| compound | space group | functional | result |
|---|---|---|---|
| Hf$_3$MoC$_4$ | R-3m | r²SCAN | field gradient Vzz (Mo) -7.50 ×10²¹ V/m²; field gradient's asymmetry (Mo) 0.00; quadrupole coupling size (Mo) 3.99 MHz; highest NQR line (Mo) 1.20 MHz |
| Sr$_3$Mg$_4$Ag$_4$ | Immm | r²SCAN | field gradient Vzz (Mg) -0.54 ×10²¹ V/m²; field gradient's asymmetry (Mg) 0.21; quadrupole coupling size (Mg) 2.58 MHz; highest NQR line (Mg) 0.768 MHz |
| SnSi7N10 | Pc | r²SCAN | field gradient Vzz (Sn) -28.4 ×10²¹ V/m²; field gradient's asymmetry (Sn) 0.33 |
| hexagonal antiperovskite LiBa$_3$N | - | r2SCAN+rVV10 | field gradient Vzz (Li) 0.07 ×10²¹ V/m²; field gradient's asymmetry (Li) 0.00; quadrupole coupling size (Li) 0.064 MHz; highest NQR line (Li) 0.032 MHz; field gradient Vzz (Ba) 13.4 ×10²¹ V/m²; field gradient's asymmetry (Ba) 0.52 |
| La7Pt5Ag | Cmcm | r²SCAN | field gradient Vzz (Ag) -3.83 ×10²¹ V/m²; field gradient's asymmetry (Ag) 0.15 |
| NiP$_4$ | C2/m | r²SCAN | field gradient Vzz (Ni) 3.71 ×10²¹ V/m²; field gradient's asymmetry (Ni) 0.09; quadrupole coupling size (Ni) 14.6 MHz; highest NQR line (Ni) 7.29 MHz |
| Y$_2$Zn$_3$Sn$_3$ | Pmmm | r²SCAN | field gradient Vzz (Y) -0.75 ×10²¹ V/m²; field gradient's asymmetry (Y) 0.32 |
| Li$_3$LuBr$_6$ | C2 | r2SCAN+rVV10 | field gradient Vzz (Lu) 2.03 ×10²¹ V/m²; field gradient's asymmetry (Lu) 0.92; quadrupole coupling size (Lu) 171 MHz; highest NQR line (Lu) 33.4 MHz |